According to transition-state theory on r2SCAN+rVV10, a single W adatom on the Cu(100) surface alloy with 25 at.% Mn in the outermost layer (remark: not checked against measurements; the adatom is metastable, as it's lower once it enters or rearranges the surface; functionals disagree on its spin; the added element's arrangement is assumed; the prefactor is assumed, and may be tenfold off) has a rate per path of exchange with a surface atom (25 °C) of 410 s⁻¹, a rate per path of exchange with a surface atom (100 °C) of 58000 s⁻¹, a rate per path of exchange with a surface atom (250 °C) of 1.7e+07 s⁻¹ and a rate per path of exchange with a surface atom (400 °C) of 4.4e+08 s⁻¹.

At the transition-state theory on RPBE with r2SCAN+rVV10's prefactor level, a single Ru adatom on the W(110) surface alloy with 25 at.% Cu in the outermost layer (remark: not checked against measurements; the added element's arrangement is assumed; the prefactor is assumed, and may be tenfold off) shows a rate per path of exchange with a surface atom (25 °C) of 6.8e-06 s⁻¹, a rate per path of exchange with a surface atom (100 °C) of 0.023 s⁻¹, a rate per path of exchange with a surface atom (250 °C) of 240 s⁻¹ and a rate per path of exchange with a surface atom (400 °C) of 41000 s⁻¹.

At the transition-state theory on RPBE with r2SCAN+rVV10's prefactor level, a single Cu adatom on the Mo(110) surface alloy with 25 at.% Ga in the outermost layer (remark: not checked against measurements; the added element's arrangement is assumed; the prefactor is assumed, and may be tenfold off) shows a rate per path of exchange with a surface atom (25 °C) of 4.6e-05 s⁻¹, a rate per path of exchange with a surface atom (100 °C) of 0.093 s⁻¹, a rate per path of exchange with a surface atom (250 °C) of 540 s⁻¹ and a rate per path of exchange with a surface atom (400 °C) of 66000 s⁻¹.